Sr2Ag5Zn5 (Pmmm) | N12 | average DOS within approximately ±0.4 eV of the Fermi level 0.440 states/eV per atom
Fe4PtPd (F-43m) | MS1 | average DOS within approximately ±0.4 eV of the Fermi level 0.624 states/eV per atom | electron spin polarization in an energy window around EF 6.51 % | largest on-site spin moment 2.459 Bohr magnetons
Hf3ZrC3N (Cm), P substituting for N (next to 3 Hf and 3 Zr), 1 in 6 | DFT-r2SCAN | average DOS within approximately ±0.4 eV of the Fermi level 0.152 states/eV per atom
RhNi4CuAl6 (Amm2), neutral Ni vacancy (site 1 of 4), 24-atom host supercell | DFT-PBEsol | average DOS within approximately ±0.4 eV of the Fermi level 0.399 states/eV per atom
SrZnSb2 (P4/nmm), neutral Sb vacancy (8-fold site), 32-atom host supercell | rev-vdW-DF2 | average DOS within approximately ±0.4 eV of the Fermi level 0.272 states/eV per atom
Bi3Se3O (P63/m), Cl dopant on an O site, 1 in every 4 substituted | DFT (LDA) (remark: doubtful) | average DOS within approximately ±0.4 eV of the Fermi level 0.291 states/eV per atom
PdNF (P-1) | DFT-PBEsol | average DOS within approximately ±0.4 eV of the Fermi level 0.295 states/eV per atom
Ti3GeN (Cmcm), neutral N vacancy, 30-atom cell | DFT-PBEsol | average DOS within approximately ±0.4 eV of the Fermi level 0.642 states/eV per atom